First-principles data

Calculations on NiSi(101) film on Si(111) substrate, Zr on the Ni site at the interface (1.95·10¹⁴ at./cm²) with HSE06 (remark: another sort of site lies lower; a lone dopant may differ; an idealized interface; the same calculation in r2SCAN failed its lab check) yield an electron barrier of 0.61 eV and a hole barrier of 0.55 eV.
With r2SCAN with HSE06 band edges, we obtain for Ru2P/ZnSe (001) (remark: this method failed its lab check) an electron barrier of 1.25 eV and a hole barrier of 1.04 eV.